{"compound": "amorphous In2O3", "system": "In atom (bonded to 5 O; to 6 O without the defect; 2.78 Å from the defect) at interstitial H (charge -1; as H on metal; nearest metals In at 1.9 Å, In at 2.0 Å, In at 2.8 Å, In at 3.0 Å and In at 3.3 Å)", "method": "DFT-r2SCAN", "remark": "such values missed their lab check, which had only other elements; a learned potential made the glass; usually not the lowest form at this charge", "¹¹⁵In nuclear quadrupole coupling constant (C_Q) [MHz]": 338, "quadrupolar asymmetry parameter ηQ": 0.72}
{"compound": "non-crystalline In–Ga–Zn oxide with [In]:[Ga]:[Zn] = 5:1:6", "system": "In atom (bonded to 5 O at 2.07 to 2.33 Å), non-defective cell, melt-quench realization 5", "method": "HSE06 on r2SCAN geometries", "remark": "such values missed their lab check, which had only other elements; a learned potential made the glass", "¹¹⁵In nuclear quadrupole coupling constant (C_Q) [MHz]": -181}
{"compound": "amorphous In-Zn oxide (In:Zn = 5:1)", "system": "In atom (bonded to 6 O; 2.95 Å from the defect) at interstitial H (charge +1; as a hydroxyl; nearest metals In at 2.5 Å, In at 2.6 Å, In at 2.7 Å, In at 2.8 Å and Zn at 2.9 Å)", "method": "DFT-r2SCAN", "remark": "such values missed their lab check, which had only other elements; a learned potential made the glass", "¹¹⁵In nuclear quadrupole coupling constant (C_Q) [MHz]": 97, "quadrupolar asymmetry parameter ηQ": 0.85}
{"compound": "amorphous In-Ga oxide (In:Ga = 3:1)", "system": "In atom (bonded to 5 O at 2.07 to 2.36 Å), defect-free, quenched sample 5", "method": "HSE06 on r2SCAN geometries", "remark": "such values missed their lab check, which had only other elements; a learned potential made the glass", "¹¹⁵In nuclear quadrupole coupling constant (C_Q) [MHz]": 273}
{"compound": "amorphous In-Ga-Zn oxide (In:Ga:Zn = 10:1:1)", "system": "In atom (bonded to 4 O and 1 H; to 5 O without the defect; 1.93 Å from the defect) at an O vacancy holding two H (charge +2; as one H on metal and a hydroxyl; the missing O was bonded to 2 In and 1 Ga; nearest metals Ga at 1.8 Å, In at 2.0 Å, In at 2.3 Å, In at 3.2 Å and In at 3.5 Å)", "method": "HSE06 on r2SCAN geometries", "remark": "such values missed their lab check, which had only other elements; a learned potential made the glass", "¹¹⁵In nuclear quadrupole coupling constant (C_Q) [MHz]": 217}
{"compound": "non-crystalline In–Ga–Zn oxide with [In]:[Ga]:[Zn] = 1:4:1", "system": "In atom (bonded to 6 O; to 5 O without the defect; 2.74 Å from the defect) at interstitial H (charge -1; as a hydroxyl; nearest metals Ga at 2.5 Å, Ga at 2.7 Å, In at 2.7 Å, In at 2.7 Å and Zn at 2.8 Å)", "method": "DFT-r2SCAN", "remark": "such values missed their lab check, which had only other elements; a learned potential made the glass; metals trap two of the electrons, and in HSE06 such forms are almost never as stable as charge +1; includes a lasting rearrangement of the glass; the sign means little, as η is near 1", "¹¹⁵In nuclear quadrupole coupling constant (C_Q) [MHz]": -139, "quadrupolar asymmetry parameter ηQ": 0.96}
{"compound": "non-crystalline In–Ga–Zn oxide with [In]:[Ga]:[Zn] = 3:1:1", "system": "In atom (bonded to 5 O; 3.04 Å from the defect) at interstitial H (charge +1; as a hydroxyl; nearest metals In at 2.6 Å, Ga at 2.7 Å, In at 2.7 Å, In at 2.8 Å and In at 2.8 Å)", "method": "DFT-r2SCAN", "remark": "such values missed their lab check, which had only other elements; a learned potential made the glass", "¹¹⁵In nuclear quadrupole coupling constant (C_Q) [MHz]": 170, "quadrupolar asymmetry parameter ηQ": 0.49}
{"compound": "amorphous In-Ga oxide (In:Ga = 2:1)", "system": "In atom (bonded to 6 O at 2.04 to 2.38 Å), defect-free, quenched sample 8", "method": "DFT-r2SCAN", "remark": "such values missed their lab check, which had only other elements; a learned potential made the glass; the sign means little, as η is near 1", "¹¹⁵In nuclear quadrupole coupling constant (C_Q) [MHz]": -225, "quadrupolar asymmetry parameter ηQ": 0.97}
{"compound": "a-InGaO (In:Ga = 1:1)", "system": "In atom (bonded to 5 O; 3.52 Å from the defect) at an O vacancy holding one H (charge -1; as H on metal; the missing O was bonded to 4 In; nearest metals In at 2.0 Å, In at 2.1 Å, In at 2.3 Å, In at 2.4 Å and In at 3.8 Å)", "method": "LAK on r2SCAN geometries", "remark": "such values missed their lab check, which had only other elements; a learned potential made the glass; it may ionize in a larger cell; metals trap two of the electrons, and in HSE06 such forms are almost never as stable as charge +1", "¹¹⁵In nuclear quadrupole coupling constant (C_Q) [MHz]": 158}
{"compound": "amorphous In-Ga-Zn oxide (In:Ga:Zn = 3:2:1)", "system": "In atom (bonded to 6 O at 2.07 to 2.41 Å), defect-free, quenched sample 8", "method": "DFT-r2SCAN", "remark": "such values missed their lab check, which had only other elements; a learned potential made the glass; the sign means little, as η is near 1", "¹¹⁵In nuclear quadrupole coupling constant (C_Q) [MHz]": -206, "quadrupolar asymmetry parameter ηQ": 0.97}
{"compound": "amorphous In-Ga-Zn oxide (In:Ga:Zn = 1:1:2)", "system": "In atom (bonded to 5 O and 1 H; to 6 O without the defect; 1.87 Å from the defect) at interstitial H (charge -1; as H on metal; nearest metals Zn at 1.6 Å, In at 1.9 Å, Ga at 2.5 Å, Ga at 3.0 Å and Ga at 3.4 Å)", "method": "HSE06 on r2SCAN geometries", "remark": "such values missed their lab check, which had only other elements; a learned potential made the glass; usually not the lowest form at this charge; includes a lasting rearrangement of the glass", "¹¹⁵In nuclear quadrupole coupling constant (C_Q) [MHz]": -202}
{"compound": "non-crystalline In–Ga–Zn oxide with [In]:[Ga]:[Zn] = 1:2:1", "system": "In atom (bonded to 5 O; 2.97 Å from the defect) at interstitial H (charge +1; as a hydroxyl; nearest metals Ga at 2.5 Å, In at 2.7 Å, In at 3.0 Å, Zn at 3.0 Å and Ga at 3.1 Å)", "method": "HSE06 on r2SCAN geometries", "remark": "such values missed their lab check, which had only other elements; a learned potential made the glass", "¹¹⁵In nuclear quadrupole coupling constant (C_Q) [MHz]": -309}
{"compound": "a-InZnO (In:Zn = 2:1)", "system": "In atom (bonded to 6 O; to 5 O without the defect; 3.61 Å from the defect) at an O vacancy (charge 0; the missing O was bonded to 3 In and 1 Zn; nearest metals In at 1.2 Å, In at 2.2 Å, In at 2.4 Å, Zn at 2.6 Å and In at 3.6 Å)", "method": "LAK on r2SCAN geometries", "remark": "such values missed their lab check, which had only other elements; a learned potential made the glass; it may ionize in a larger cell", "¹¹⁵In nuclear quadrupole coupling constant (C_Q) [MHz]": 135}
{"compound": "a-InGaZnO4 cooled at a rate of 3 × 10¹² K/s", "system": "In atom (bonded to 6 O at 2.12 to 2.30 Å), non-defective cell, melt-quench realization 6", "method": "DFT-r2SCAN", "remark": "such values missed their lab check, which had only other elements; a learned potential made the glass", "¹¹⁵In nuclear quadrupole coupling constant (C_Q) [MHz]": -118, "quadrupolar asymmetry parameter ηQ": 0.30}
{"compound": "amorphous In-Ga-Zn oxide (In:Ga:Zn = 2:3:1)", "system": "In atom (bonded to 5 O at 2.03 to 2.24 Å), defect-free, quenched sample 4", "method": "HSE06 on r2SCAN geometries", "remark": "such values missed their lab check, which had only other elements; a learned potential made the glass; the sign means little, as η is near 1", "¹¹⁵In nuclear quadrupole coupling constant (C_Q) [MHz]": -326}
{"compound": "amorphous In-Zn oxide (In:Zn = 1:1)", "system": "In atom (bonded to 6 O at 2.07 to 2.62 Å), defect-free, quenched sample 7", "method": "HSE06 on r2SCAN geometries", "remark": "such values missed their lab check, which had only other elements; a learned potential made the glass", "¹¹⁵In nuclear quadrupole coupling constant (C_Q) [MHz]": 293}